Formula; Symmetry; Case; Method; E_vac − E_VBM [eV]
(10-10)-oriented FrI2K surface; No. 166; 9.0-Å-thick slab; TM; 5.1